Computed values

formula & symmetry & measured & functional & elastic stiffness constant C33 [GPa] & elastic stiffness constant C44 [GPa] & elastic stiffness constant C66 [GPa] \\
\hline
hcp Dy & P63/mmc & C33 = 78.71 GPa (α, hcp, single crystal, 298 K, adiabatic), C44 = 24.3 GPa (single crystal), C66 = 26.4 GPa (hexagonal, single crystal, 4.2 K) & MS2 & 88.6 & 26.3 & 26.7 \\